DFT results

tetragonal SrTiO3 (I4/mcm), Ag on Ti's site, charge -1, spin 1, about C1 symmetry, nucleus: Sr with 12 O at 2.60 to 2.98 Å, 3.37 Å from the atom with the most spin, mean of 4 alike / hybrid DFT (HSE06) (remark: some of the distortion may be the host's own; the isotropic part lacks core polarization) / smallest-magnitude principal value of the ⁸⁷Sr hyperfine tensor: 0.54 MHz / ⁸⁷Sr A-tensor principal component (second largest in magnitude): 0.60 MHz / ⁸⁷Sr hyperfine principal component Azz (largest in magnitude): 0.61 MHz